DFT results

a rutile-type RuO2(100) slab (6.7 Å slab) was studied in DFT-r2SCAN (remark: doubtful: it includes the strain energy of another functional's geometry), where its surface energy per unit area equals 1.75 J m-2.